Computed values

Mg1 Na1 O4 V1 (Cmcm, orthorhombic) | PET-OMAD-S (machine-learned potential) (remark: without LO-TO splitting) | maximum zone-center phonon frequency (no LO-TO splitting) 921 cm⁻¹